Simulation summary

We ran r²SCAN on the (0001) facet of Sn4RhCo3 [No. 189] and found that its γ_surf is 1.02 J/m^2. When Li4Ni5O12 [C2/c] is calculated with r²SCAN+U, the net magnetization is 0.00 μB per atom. We ran r²SCAN on Pd10Mn9Ge8 [No. 160] and found that its largest atom-resolved magnetic moment is 4.04 μ_B, its magnetization is 0.99 T, its Fermi-level spin polarization magnitude is 22 % and its FM stabilisation energy against the most favourable competing order is 87 meV per magnetic atom. We ran r²SCAN on CuLiP2S6 [No. 84] and found that its ρ_calc is 2.43 g/cm³, its energy relative to competing phases is 14 meV atom⁻¹ and its cohesive energy is 3.47 eV per atom. We ran r²SCAN on the (010) facet of Bi2ZrSc [No. 58] and found that its non-dissociative NH3 adsorption energy with the r2SCAN functional is -1.17 eV. When W3Te2Se4 [Cm] is calculated with r²SCAN+rVV10, the atomic volume is 22.6 Å3/atom. When a neutral O vacancy in alpha-Al2O3 [R-3c] is calculated with GGA-PBEsol, the change in total cell magnetization due to one vacancy is 0.00 μ_B. When the (10-10) facet of Bi18In4BeZr30N [No. 157] is calculated with GGA-PBEsol, the γ_surf is 1.09 J/m^2.